At the r2SCAN + spin-orbit coupling level, RbMgInO$_{3}$ (space group Cmcm) shows an energy separation of the spin-split valence bands of 0.00 meV, a valence-band spin-splitting coefficient α of 0.00 eV Å, a conduction-electron spin splitting of 0.00 meV and a spin-splitting strength α in the conduction band of 0.00 eV Å. At the r2SCAN + spin-orbit coupling level, C38H30N2O2 (space group P-1) shows an energy separation of the spin-split valence bands of 0.00 meV, a valence-band spin-splitting coefficient α of 0.00 eV Å, a conduction-electron spin splitting of 0.00 meV and a spin-splitting strength α in the conduction band of 0.00 eV Å. According to r2SCAN + spin-orbit coupling, Ag$_{3}$BeF$_{5}$ (space group I4/mcm) has an energy separation of the spin-split valence bands of 0.00 meV, a valence-band spin-splitting coefficient α of 0.00 eV Å, a conduction-electron spin splitting of 0.00 meV and a spin-splitting strength α in the conduction band of 0.00 eV Å. According to r2SCAN + spin-orbit coupling, ZnInBrCl$_{2}$ (space group P2$_{1}$/m) has an energy separation of the spin-split valence bands of 0.00 meV, a valence-band spin-splitting coefficient α of 0.00 eV Å, a conduction-electron spin splitting of 0.00 meV and a spin-splitting strength α in the conduction band of 0.00 eV Å. According to r2SCAN + spin-orbit coupling, C$_{6}$H$_{10}$N$_{18}$O$_{2}$ (space group P$\bar{1}$) has an energy separation of the spin-split valence bands of 0.00 meV, a valence-band spin-splitting coefficient α of 0.00 eV Å, a conduction-electron spin splitting of 0.00 meV and a spin-splitting strength α in the conduction band of 0.00 eV Å. At the r2SCAN + spin-orbit coupling level, Ba$_{2}$GaTaO$_{6}$ (space group R$\bar{3}$m) shows an energy separation of the spin-split valence bands of 0.00 meV, a valence-band spin-splitting coefficient α of 0.00 eV Å, a conduction-electron spin splitting of 0.00 meV and a spin-splitting strength α in the conduction band of 0.00 eV Å. According to r2SCAN + spin-orbit coupling, K$_{2}$InCl$_{4}$F (space group P4/mmm) has an energy separation of the spin-split valence bands of 0.00 meV, a valence-band spin-splitting coefficient α of 0.00 eV Å, a conduction-electron spin splitting of 0.00 meV and a spin-splitting strength α in the conduction band of 0.00 eV Å. According to r2SCAN + spin-orbit coupling, Cs$_{2}$PbCl$_{2}$F$_{2}$ (space group I4/mmm) has an energy separation of the spin-split valence bands of 0.00 meV, a valence-band spin-splitting coefficient α of 0.00 eV Å, a conduction-electron spin splitting of 0.00 meV and a spin-splitting strength α in the conduction band of 0.00 eV Å. At the r2SCAN + spin-orbit coupling level, (HCl)(HI) (space group Cm) shows an energy separation of the spin-split valence bands of 0.00 meV, a valence-band spin-splitting coefficient α of 0.08 eV Å, a conduction-electron spin splitting of 3 meV and a spin-splitting strength α in the conduction band of 0.08 eV Å. According to r2SCAN + spin-orbit coupling, K$_{4}$Cd$_{2}$SnGe (space group Amm2) has an energy separation of the spin-split valence bands of 0.00 meV, a valence-band spin-splitting coefficient α of 0.16 eV Å, a conduction-electron spin splitting of 0.00 meV and a spin-splitting strength α in the conduction band of 0.12 eV Å. According to r2SCAN + spin-orbit coupling, C$_{2}$H$_{5}$CdN$_{3}$O$_{5}$S (space group P$\bar{1}$) has an energy separation of the spin-split valence bands of 0.00 meV, a valence-band spin-splitting coefficient α of 0.00 eV Å, a conduction-electron spin splitting of 0.00 meV and a spin-splitting strength α in the conduction band of 0.00 eV Å. According to r2SCAN + spin-orbit coupling, Ra$_{2}$InO$_{3}$F (space group P4/nmm) has an energy separation of the spin-split valence bands of 0.00 meV, a valence-band spin-splitting coefficient α of 0.00 eV Å, a conduction-electron spin splitting of 0.00 meV and a spin-splitting strength α in the conduction band of 0.00 eV Å. At the r2SCAN + spin-orbit coupling level, C$_{8}$H$_{18}$BrNO$_{2}$SZn (space group P$\bar{1}$) shows an energy separation of the spin-split valence bands of 0.00 meV, a valence-band spin-splitting coefficient α of 0.00 eV Å, a conduction-electron spin splitting of 0.00 meV and a spin-splitting strength α in the conduction band of 0.00 eV Å. According to r2SCAN + spin-orbit coupling, K$_{3}$AgMo$_{2}$O$_{8}$ (space group P$\bar{3}$m1) has an energy separation of the spin-split valence bands of 0.00 meV, a valence-band spin-splitting coefficient α of 0.00 eV Å, a conduction-electron spin splitting of 0.00 meV and a spin-splitting strength α in the conduction band of 0.00 eV Å. At the r2SCAN + spin-orbit coupling level, ZnBeS$_{2}$ (space group Pmc2$_{1}$) shows an energy separation of the spin-split valence bands of 0.00 meV and a conduction-electron spin splitting of 0.00 meV. At the r2SCAN + spin-orbit coupling level, K$_{3}$LiZr$_{3}$S$_{8}$ (space group R$\bar{3}$m) shows an energy separation of the spin-split valence bands of 0.00 meV, a valence-band spin-splitting coefficient α of 0.00 eV Å, a conduction-electron spin splitting of 0.00 meV and a spin-splitting strength α in the conduction band of 0.00 eV Å. According to r2SCAN + spin-orbit coupling, NaTlTiCl$_{6}$ (space group P312) has an energy separation of the spin-split valence bands of 0.00 meV, a conduction-electron spin splitting of 0.00 meV and a spin-splitting strength α in the conduction band of 0.06 eV Å. At the r2SCAN + spin-orbit coupling level, Cs2LiAsS4 (space group Fddd) shows an energy separation of the spin-split valence bands of 0.00 meV, a valence-band spin-splitting coefficient α of 0.00 eV Å, a conduction-electron spin splitting of 0.00 meV and a spin-splitting strength α in the conduction band of 0.00 eV Å. At the r2SCAN + spin-orbit coupling level, Ba8RhAs3Br4 (space group R-3m) shows an energy separation of the spin-split valence bands of 0.00 meV, a valence-band spin-splitting coefficient α of 0.00 eV Å, a conduction-electron spin splitting of 0.00 meV and a spin-splitting strength α in the conduction band of 0.00 eV Å. At the r2SCAN + spin-orbit coupling level, Na2BiInS4 (space group P2/m) shows an energy separation of the spin-split valence bands of 0.00 meV, a valence-band spin-splitting coefficient α of 0.00 eV Å, a conduction-electron spin splitting of 0.00 meV and a spin-splitting strength α in the conduction band of 0.00 eV Å. At the r2SCAN + spin-orbit coupling level, C$_{6}$H$_{11}$NO$_{2}$ (space group P$\bar{1}$) shows an energy separation of the spin-split valence bands of 0.00 meV, a valence-band spin-splitting coefficient α of 0.00 eV Å, a conduction-electron spin splitting of 0.00 meV and a spin-splitting strength α in the conduction band of 0.00 eV Å. At the r2SCAN + spin-orbit coupling level, K$_{2}$Sr(SeO$_{4}$)$_{2}$ (space group R$\bar{3}$m) shows an energy separation of the spin-split valence bands of 0.00 meV, a valence-band spin-splitting coefficient α of 0.00 eV Å, a conduction-electron spin splitting of 0.00 meV and a spin-splitting strength α in the conduction band of 0.00 eV Å. At the r2SCAN + spin-orbit coupling level, CsNa$_{2}$TeCl (space group Cmcm) shows an energy separation of the spin-split valence bands of 0.00 meV, a valence-band spin-splitting coefficient α of 0.00 eV Å, a conduction-electron spin splitting of 0.00 meV and a spin-splitting strength α in the conduction band of 0.00 eV Å. According to r2SCAN + spin-orbit coupling, Cs$_{4}$YAc$_{3}$O$_{8}$ (space group R$\bar{3}$m) has an energy separation of the spin-split valence bands of 0.00 meV, a valence-band spin-splitting coefficient α of 0.00 eV Å, a conduction-electron spin splitting of 0.00 meV and a spin-splitting strength α in the conduction band of 0.00 eV Å.